Calculated properties

Q: What does PBEsol give for tin (Ia-3, no. 206) (uniaxial [001] strain of -2%)?
A: The N(E) within ~0.2 eV of E_F is 0.294 states/eV per atom, the ΔE vs. the undeformed cell is 1.992 meV/atom and the axial stress under uniaxial loading (tensile positive) is -0.945 GPa.